DFT results

- hydroxylated wurtzite ZnO(0001), with 5.6 bridging OH per nm², N atom (bonded to 2 C, and to Zn of the surface) of intact adsorbed pyridine, coverage 0.92 per nm²: r2SCAN ΔSCF on r2SCAN+rVV10 geometries (remark: not checked against measurements; the slab has an unscreened polarization field; a bond of the surface opens) initial-state part of the N 1s shift (relative to N bonded to 2 C in gaseous pyridine) 0.91 eV
- bare Al(111) surface, N atom (bonded to 2 C and Sn; one of 2 alike) of intact adsorbed Sn(NMe2)4, surface coverage 0.91 nm⁻²: r2SCAN ΔSCF on r2SCAN+rVV10 geometries (remark: not checked against measurements; partly dissociated, with a bond stretched by over 18%; at best metastable, as a reacted form is lower) initial-state part of the N 1s shift (relative to N bonded to 2 C and Sn in gaseous Sn(NMe2)4, after adding the adsorbate-free surface's work function) 0.16 eV